DFT results

formula & system & functional & remark & result \\
\hline
Ir(111), with a quarter layer of O in fcc hollows (2×2) & Cl atom (bonded to Si; one of 2 alike) of intact adsorbed SiH2Cl2, coverage 0.98 per nm² & PBEsol ΔSCF on r²SCAN+rVV10 geometries & its lab check passed, but had no case like this; at best metastable, as a reacted form is lower & Cl 2p3/2 core-level binding energy relative to E$_{F}$ (calibrated against one experimental peak) 199.66 eV \\
amorphous SiO$_{2}$ bearing 4.1 fluorine atoms per square nanometer & Cl atom (bonded to Hf; one of 4 alike) of intact adsorbed HfCl4, surface coverage 0.69 nm⁻² & HSE06 ΔSCF on r²SCAN+rVV10 geometries & its lab check passed, but had no case like this; one small patch, and a learned potential made the glass; the surface is metastable, as it has a lower form & Cl 2p3/2 core-electron binding energy (CEBE) from the adsorbate-free substrate's vacuum level on a scale anchored to one measured line 205.40 eV \\
bare Cu(111) & Cl atom (bonded to Ga) of intact adsorbed GaCl, coverage 1.14 per nm² & r²SCAN ΔSCF on r²SCAN+rVV10 geometries & its lab check passed, but had no case like this & Cl 2p3/2 core-level binding energy relative to E$_{F}$ (calibrated against one experimental peak) 198.53 eV \\
pristine NiAl (110) facet & Cl atom (bonded to Al and 2 Ni of the surface) of reacted SOCl2 (split into OS (on Al and Ni) and 2 × Cl (on Al and Ni)), surface coverage 1.08 nm⁻² & PBEsol ΔSCF on r²SCAN+rVV10 geometries & its lab check passed, but had no case like this; other products may be lower & Cl 2p3/2 core-level binding energy relative to E$_{F}$ (calibrated against one experimental peak) 198.93 eV \\
hydroxylated ($\bar{1}$11) face of monoclinic-phase ZrO$_{2}$ bearing 4.5 bridging OH groups per square nanometer & Cl atom (in Cl3Si; bonded to Si) of the adsorbed product of the step O-H* + SiCl4 → O-SiCl3* + HCl, surface coverage 0.75 nm⁻² & PBEsol ΔSCF on r²SCAN+rVV10 geometries & its lab check passed, but had no case like this; the product may have lower forms & Cl 2p3/2 core-electron binding energy (CEBE) from the adsorbate-free substrate's vacuum level on a scale anchored to one measured line 205.00 eV \\
uncovered (110) face of molybdenum & Cl atom (bonded to Ta, and to 2 Mo of the surface; one of 2 alike) of intact adsorbed TaCl5, surface coverage 0.89 nm⁻² & r²SCAN ΔSCF on r²SCAN+rVV10 geometries & its lab check passed, but had no case like this; at best metastable, as a reacted form is lower & Cl 2p3/2 core-level binding energy relative to E$_{F}$ (calibrated against one experimental peak) 199.16 eV \\
clean CoSi$_{2}$(111) surface with Si–Co–Si trilayer termination & Cl atom (bonded to Si and Co of the surface) of reacted HfCl4 (split into Cl3Hf (on Co and Si) and Cl (on Co and Si)), surface coverage 0.91 nm⁻² & PBEsol ΔSCF on r²SCAN+rVV10 geometries & its lab check passed, but had no case like this; other products may be lower & Cl 2p3/2 core-level binding energy relative to E$_{F}$ (calibrated against one experimental peak) 198.92 eV \\
uncovered (0001) face of ruthenium & Cl atom (bonded to W, and to Ru of the surface; one of 2 alike) of intact adsorbed WCl5, surface coverage 0.99 nm⁻² & r²SCAN ΔSCF on r²SCAN+rVV10 geometries & its lab check passed, but had no case like this; at best metastable, as a reacted form is lower & Cl 2p3/2 core-level binding energy relative to E$_{F}$ (calibrated against one experimental peak) 198.85 eV \\
a-Si$_{3}$N$_{4}$ surface at coverages of 4.3 nm⁻² for NH$_{2}$ and 4.3 nm⁻² for NH & Cl atom (bonded to Si; accepting an H bond from N) of intact adsorbed SiH2Cl2, surface coverage 0.86 nm⁻² & r²SCAN ΔSCF on r²SCAN+rVV10 geometries & its lab check passed, but had no case like this; one small patch, and a learned potential made the glass; the surface is metastable, as it has a lower form & Cl 2p3/2 core-electron binding energy (CEBE) from the adsorbate-free substrate's vacuum level on a scale anchored to one measured line 202.52 eV \\
bare (001) surface of C54-TiSi$_{2}$ & Cl atom (bonded to Hf) of intact adsorbed HfCl4, surface coverage 0.64 nm⁻² & RPBE ΔSCF on r²SCAN+rVV10 geometries & its lab check passed, but had no case like this; the thin slab distorts; the surface is metastable, as it has a lower form; partly dissociated, with a bond stretched by over 18% & Cl 2p3/2 core-level binding energy relative to E$_{F}$ (calibrated against one experimental peak) 198.45 eV \\
uncovered (111) face of rhodium & Cl atom (bonded to Ti, and to Rh of the surface; one of 2 alike) of intact adsorbed TiCl4, surface coverage 1.01 nm⁻² & PBEsol ΔSCF on r²SCAN+rVV10 geometries & its lab check passed, but had no case like this & Cl 2p3/2 core-level binding energy relative to E$_{F}$ (calibrated against one experimental peak) 198.41 eV \\
Si(100)-(2×1) with two Cl atoms per dimer, one at each end & surface Cl atom (bonded to In of the adsorbate; 2.6 Å above the adsorbate-free surface's top heavy atom) beside reacted InMe3 (split into C2H6ClIn (with Cl from the slab, with no bond to the surface) and CH3 (on Si)), surface coverage 0.85 nm⁻² & PBEsol ΔSCF on r²SCAN+rVV10 geometries & its lab check passed, but had no case like this; other products may be lower & Cl 2p3/2 core-electron binding energy (CEBE) from the adsorbate-free substrate's vacuum level on a scale anchored to one measured line 203.26 eV \\